DFT results

r2SCAN meta-GGA run on (101)-oriented Mn2Fe surface [I4/mmm, tetragonal] finished: surface energy = 1.98 J m⁻²
r2SCAN meta-GGA run on TaMn3 [P3m1] finished: shear modulus = 103 GPa, modulus of elasticity in tension = 234 GPa
r²SCAN+rVV10 run on LiMgSbO4 [Imma, orthorhombic], non-spin-polarized finished: calculated band gap Eg = 3.26 eV
the RPA on formation and cohesion (on r²SCAN's orbitals) run on blödite (Na2Mg(SO4)2·4H2O) finished: RPA cohesive energy = 3.85 eV/atom, RPA-calculated E_form = -1.57 eV/atom
the RPA on the spins' coupling (on r²SCAN+U's orbitals) run on K2FeO4 [Pnma, orthorhombic] finished: E_AFM − EFM (RPA) = -5 meV per magnetic atom
the RPA on formation and cohesion (on r²SCAN's orbitals) run on LiSc2O3 [Cmmm, orthorhombic] finished: RPA cohesive energy = 5.97 eV/atom, RPA-calculated E_form = -3.19 eV/atom
r²SCAN+rVV10 run on Al2BiAs [I-42d, tetragonal] finished: density = 5.23 g/cc, energy relative to competing phases = 44 meV/atom, E_coh per atom = 3.53 eV/atom
r²SCAN+DMFT at 400 K with U = 3.4 eV and J = 0.41 eV, paramagnetic run on GaRuO4 [P21/c], u: 3.4, j: 0.41, double counting: following, bands: r2scan, kelvin: 400 finished: paramagnetic DMFT band gap = 0.0 eV, largest dynamically screened local magnetic moment along a single axis in the paramagnetic phase (DMFT) = 0.54 Bohr magnetons, largest DMFT instantaneous on-site magnetic moment (z component) = 1.71 Bohr magnetons
r²SCAN+U run on FeIrO4 [I4_1md, tetragonal] finished: formation energy per atom = -1.24 eV/atom
r2SCAN meta-GGA run on hauerite (MnS2) finished: shear modulus = 39 GPa, modulus of elasticity in tension = 98 GPa
r2SCAN meta-GGA run on VMnGa5 [P4/mbm] finished: compression modulus = 88 GPa
r2SCAN meta-GGA run on Ti3CBi [Cmcm] finished: density = 7.49 g/cc, energy relative to competing phases = -9 meV/atom, E_coh per atom = 5.38 eV/atom, density of states at the Fermi energy = 0.57 per eV per atom
r2SCAN meta-GGA run on (11-20)-oriented Ti2Mn3Ge surface [P6_3/mmc, hexagonal] finished: work function φ = 3.96 eV
r²SCAN+DMFT at 600 K with a fixed double counting, paramagnetic run on DyFe6GaGe5 [P-6m2, hexagonal], double counting: fixed, bands: r2scan, kelvin: 600 (remark: 4f levels left out; 4f moments left out) finished: paramagnetic DMFT band gap = 0.0 eV, local magnetic moment at long times in dynamical mean-field theory = 1.24 Bohr magnetons, DMFT instantaneous local magnetic moment = 2.067 Bohr magnetons
r2SCAN meta-GGA run on CrVS3 [P2_1/m, monoclinic] finished: shear modulus = 45.7 GPa, modulus of elasticity in tension = 113 GPa
r2SCAN meta-GGA run on MnCo4Pb6 [Cm, monoclinic] finished: total magnetic moment per atom = 0.88 μB/atom
derived from G0W0@HSE06 run on β-Ga2O3 finished: one-shot GW bandgap correction ΔEg on top of HSE06 = 1.23 eV
r2SCAN meta-GGA run on (221)-oriented A15 Nb3Ir surface finished: work function φ = 3.83 eV
r²SCAN+rVV10 run on HfSbTe [Immm], (011) surface finished: work function φ = 4.82 eV
r²SCAN+rVV10 run on (12-1)-oriented AsS2 surface [P2_1, monoclinic] finished: surface energy = 0.24 J m⁻²
r2SCAN meta-GGA run on Sc2V3O8 [C2/m, monoclinic] finished: density = 4.37 g/cc, energy relative to competing phases = 7 meV/atom, E_coh per atom = 6.57 eV/atom
PBEsol with spin-orbit coupling in second variation run on CrO(PO4) [Pnma] (remark: hardly tested for such a crystal) finished: μ_orb of the most magnetic atom (PBEsol) = -0.014 Bohr magnetons
G0W0@HSE06 run on In2AlN3 [Cmc2_1, orthorhombic] finished: lowest direct HSE06+G0W0 bandgap = 2.52 eV, difference between the lowest direct and fundamental band gaps (E_dir − Eg) from G₀W₀ on top of HSE06 = 0.00 eV
r2SCAN meta-GGA run on ZrNb2C3 [P-3m1, trigonal] finished: total magnetic moment per atom = 0.00 μB/atom